Calculated properties

Crystal; System; Theory; Remark; Result
bare tetragonal SrTiO3(001), SrO-ended; "surface O atom (bonded to Ti and 4 Sr; level with the surface's top heavy atom; one of 8 alike)"; r2SCAN+rVV10; the real surface's full reconstruction is left out; "r(O-Ti) 1.92 Å; O-Sr bond length (min) 2.75 Å; d_max(O–Sr) 2.76 Å"
hydroxylated (001) surface of anatase TiO2 with 4.7 terminal OH groups per nm²; "surface O atom (bonded to Ti, and to Ti of the adsorbate; 0.3 Å above the adsorbate-free surface's top heavy atom) beside the adsorbed product of the step O-Ti(OiPr)3* + H2O → O-Ti(OH)(OiPr)2* + iPrOH (earlier: Ti(OiPr)4 binds at O-H and loses OiPr as iPrOH), coverage 0.78 per nm²"; r2SCAN+rVV10; "the real surface's full reconstruction is left out; the product may have lower forms"; "r(O-Ti) 1.80 Å; substrate–adsorbate bond distance d(O–Ti) 1.82 Å"